DFT results

We ran MEAM (force field) on MnFeNi2 (space group Pmmm) (remark: not the ground state) and found that its lowest zone-centre optic mode frequency (negative when imaginary) is 125.1 cm^-1. When L12 Ag3In is calculated with PBE+D3(BJ), the lowest zone-centre optic mode frequency (negative when imaginary) is 100.6 cm^-1. When ordered HfS1.25Te0.75 (space group Cm) is calculated with PET-OMat-S (machine-learned potential), the lowest zone-centre optic mode frequency (negative when imaginary) is 47.69 cm^-1. We ran MACE-MPA-0 (machine-learned potential) on B1 indium nitride (uniaxial [001] strain of +1.5%) and found that its lowest zone-centre optic mode frequency (negative when imaginary) is 136.8 cm^-1. We ran EAM (force field) on Fe2Au3Ni3 (space group Pmmm) and found that its lowest zone-centre optic mode frequency (negative when imaginary) is 75.25 cm^-1. We ran LDA on ordered In0.5Ga0.5Sb (space group P3m1) (under 2 GPa pressure) and found that its lowest zone-centre optic mode frequency (negative when imaginary) is 28.33 cm^-1. When zinc germanium nitride (space group P3m1) is calculated with GGA-PBEsol, the lowest zone-centre optic mode frequency (negative when imaginary) is 117.5 cm^-1. When AlGaMgO4 (space group R3m) (at 9 GPa) is calculated with GGA-PBEsol, the lowest zone-centre optic mode frequency (negative when imaginary) is 128.9 cm^-1, the mean electronic dielectric constant ε∞ is 3.445, the direction-averaged n(0) is 1.856 and the birefringence n∥ − n⊥ relative to the optic axis is -0.005. When ordered Zr0.5Ti0.5O2 (space group I-4m2) (uniaxial [110] strain of +0.5%) is calculated with SevenNet-l3i5 (machine-learned potential), the lowest zone-centre optic mode frequency (negative when imaginary) is -167.7 cm^-1. When Rb3BrI2 (space group P4/mmm) (on the lattice of Cs3BrI2) is calculated with GGA-PBEsol, the lowest zone-centre optic mode frequency (negative when imaginary) is 13.81 cm^-1 and the mean electronic dielectric constant ε∞ is 3.059. When SnSi11 (space group Cm) is calculated with GFN1-xTB (tight binding), the lowest zone-centre optic mode frequency (negative when imaginary) is 54.46 cm^-1. We ran r²SCAN on ordered Si0.5Ge0.5 (space group P-6m2) and found that its lowest zone-centre optic mode frequency (negative when imaginary) is 79.07 cm^-1. When FeSeS (space group Pmn21) (+2.4% biaxial strain parallel to (100)) is calculated with PET-OMAD-S (machine-learned potential), the lowest zone-centre optic mode frequency (negative when imaginary) is 157.2 cm^-1. We ran rev-vdW-DF2 on zirconium nitride (space group P63/mmc) and found that its lowest zone-centre optic mode frequency (negative when imaginary) is 176.0 cm^-1. We ran LDA on lithium metaarsenite (space group R-3m) and found that its lowest zone-centre optic mode frequency (negative when imaginary) is -214.7 cm^-1. In experiments on unstrained Cs2LiYCl6 (Fm-3m), the refractive index is 1.81 (at 305 nm). When elpasolite CLYC (space group Fm-3m) (uniaxial [001] strain of -2.4%) is calculated with GGA-PBE, the lowest zone-centre optic mode frequency (negative when imaginary) is 35.89 cm^-1, the mean electronic dielectric constant ε∞ is 2.884, the direction-averaged n(0) is 1.698 and the birefringence n∥ − n⊥ relative to the optic axis is -0.001. When Ba3Mg2Hf3As10 (space group Amm2) is calculated with PET-OMat-S (machine-learned potential), the lowest zone-centre optic mode frequency (negative when imaginary) is -94.53 cm^-1. We ran MACE-MPA-0 (machine-learned potential) on a two-dimensional crystal of cupric oxide and found that its lowest zone-centre optic mode frequency (negative when imaginary) is 34.82 cm^-1. We ran PET-MAD-S 1.6+D3(BJ) (machine-learned potential) on sinoite (disilicon dinitride oxide) (uniaxial [100] strain of +1%) and found that its lowest zone-centre optic mode frequency (negative when imaginary) is 183.0 cm^-1. When Mg4H7F (space group Amm2) (-1% uniaxial strain along [010]) is calculated with GGA-PBEsol, the lowest zone-centre optic mode frequency (negative when imaginary) is 123.9 cm^-1, the mean electronic dielectric constant ε∞ is 3.660 and the direction-averaged n(0) is 1.913. When trigonal tellurium (space group P3121) (under +4.5% shear between [1-100] and [0001]) is calculated with r²SCAN+D4, the lowest zone-centre optic mode frequency (negative when imaginary) is 82.79 cm^-1. We ran GFN1-xTB (tight binding) on hexagonal-diamond germanium (space group P63/mmc) (-1% biaxial strain parallel to (0001)) and found that its lowest zone-centre optic mode frequency (negative when imaginary) is 47.68 cm^-1. When NbCu (space group P63/mmc) is calculated with GGA-PBE, the lowest zone-centre optic mode frequency (negative when imaginary) is 132.8 cm^-1. We ran PET-MAD-S 1.6+D3(BJ) (machine-learned potential) on YSc3Al4N8 (space group R-3m) and found that its lowest zone-centre optic mode frequency (negative when imaginary) is 165.3 cm^-1. We ran r²SCAN on theta-tantalum nitride (+2.4% biaxial strain parallel to (0001)) and found that its lowest zone-centre optic mode frequency (negative when imaginary) is 499.4 cm^-1. We ran PET-MAD-S 1.6 (machine-learned potential) on Sc2Nb2Al3 (space group P6/mmm) and found that its lowest zone-centre optic mode frequency (negative when imaginary) is 141.5 cm^-1. We ran PET-MAD-S 1.6 (machine-learned potential) on TaVRe2 (space group P2/m) and found that its lowest zone-centre optic mode frequency (negative when imaginary) is 99.01 cm^-1. We ran GGA-PBEsol on ReO3 (space group P6322) (+3% biaxial strain in the (0001) plane, other dimensions held) and found that its lowest zone-centre optic mode frequency (negative when imaginary) is 204.3 cm^-1. When Sc2InAlN4 (space group C2/m) is calculated with GGA-PBEsol, the lowest zone-centre optic mode frequency (negative when imaginary) is 152.0 cm^-1. We ran PET-OMat-S (machine-learned potential) on ZrTaCu2 (space group P4mm) and found that its lowest zone-centre optic mode frequency (negative when imaginary) is -48.38 cm^-1. When ordered Mg0.5Zn0.5Se (space group R3m) (under 6 GPa pressure) is calculated with GGA-PBEsol, the lowest zone-centre optic mode frequency (negative when imaginary) is 35.36 cm^-1. We ran MACE-MPA-0 (machine-learned potential) on ordered Hg0.5Zn0.5Te (space group R3m) and found that its lowest zone-centre optic mode frequency (negative when imaginary) is 30.64 cm^-1.